Simulation summary

[HSE06 + spin-orbit coupling] In0.25Ga0.75As0.3125Sb0.6875/AlAs0.5Sb0.5 on InAs(001): conduction band lineup (AlAs0.5Sb0.5 measured from In0.25Ga0.75As0.3125Sb0.6875) = 0.494 eV, valence band lineup (In0.25Ga0.75As0.3125Sb0.6875 measured from AlAs0.5Sb0.5) = 0.522 eV, calculated band gap of In0.25Ga0.75As0.3125Sb0.6875 = 0.336 eV, calculated band gap of AlAs0.5Sb0.5 = 1.35 eV
[HSE06 + spin-orbit coupling] In0.25Ga0.75As/AlP on AlAs0.45P0.55(110): conduction band lineup (AlP measured from In0.25Ga0.75As) = -0.138 eV, valence band lineup (In0.25Ga0.75As measured from AlP) = 1.29 eV, calculated band gap of In0.25Ga0.75As = 1.00 eV, calculated band gap of AlP = 2.15 eV
[a dielectric-dependent hybrid + spin-orbit coupling] Y0.5Bi0.5InO3/KTa0.75Sb0.25O3 on KTa0.75Sb0.25O3(001) (remark: this method failed a lab check: barrier for electrons): conduction band lineup (KTa0.75Sb0.25O3 measured from Y0.5Bi0.5InO3) = -1.26 eV
[HSE06 + spin-orbit coupling] GaSb0.9375As0.0625/Al0.75In0.25As heterojunction, coherently strained to (001)-oriented InP: conduction band lineup (Al0.75In0.25As measured from GaSb0.9375As0.0625) = -0.0750 eV, valence band lineup (GaSb0.9375As0.0625 measured from Al0.75In0.25As) = 1.14 eV, calculated band gap of GaSb0.9375As0.0625 = 0.688 eV, calculated band gap of Al0.75In0.25As = 1.75 eV